Simulation summary

r2SCAN+SOC predicts that Cu3VSe3Te (R3m) (remark: doubtful: it includes the strain energy of another functional's geometry) has a ΔE_f of -0.50 eV per atom.
optB86b-vdW predicts that BaAg2InSn (I-4m2) has a V/N of 26.6 Å³/atom.
AFQMC predicts that Ca2Pb (Fm-3m) has an atomization energy per atom of 2.827 eV per atom.
r2SCAN gives LuTa2Ru3 (P4/mmm) a ρλ along the c-axis of 25.46 10⁻¹⁶ Ω m².